Simulation summary

We ran PBE on orthorhombic NbZrO$_4$ in P2$_1$2$_1$2 and found that its E$_f$ is -2.9 eV atom⁻¹. We ran PET-OMat-S+D3(BJ) (machine-learned potential) on NaMg4LaSb4 in P2/m and found that its E$_f$ is -0.6 eV atom⁻¹.